Computed values

ωB97M-V/SMD//B3LYP-D4 with no outer waters gives aqueous [Y(C2H4NO2)(H2O)6]²⁺ (dodecahedral, singlet, ligand bound by 1 amine N and 1 carboxyl O; ligand, in any protonation state: glycinate) a Wiberg bond order from Y to the ligand's carboxyl O of 0.44, a Wiberg bond order from Y to the ligand's amine N of 0.31, a lowest Wiberg bond order from Y to water of 0.29 and a highest Wiberg bond order from Y to water of 0.32.